Computed values

Formula; Case; Functional; Remark; Result
Cl-terminated Si(001)-(2×1); "reaction AsH3(g) + Cl* → AsH2* + HCl(g) (exchange with a surface group; the two bonds swap partners) at a surface Si atom, 2.36 nm² cell"; RPBE//r2SCAN+rVV10; not checked against measurements; "intrinsic activation energy (adsorbed state to transition state) 1.87 eV; E_TS relative to the separated reactants 1.96 eV; reverse energy barrier from the product state before desorption 0.54 eV"
hydroxylated α-cristobalite SiO₂(101) (single silanols, 4.9 OH/nm²); reaction O-H* + InCl3 → O-InCl2* + HCl (first ligand exchange), 1.63 nm² cell; RPBE//r2SCAN+rVV10; r2SCAN+rVV10 missed its lab check on barriers; "intrinsic activation energy (adsorbed state to transition state) 0.99 eV; E_TS relative to the separated reactants 0.49 eV; reverse energy barrier from the product state before desorption 0.12 eV; maximum rise in energy from any state to a later one on the full reaction and desorption profile 0.99 eV"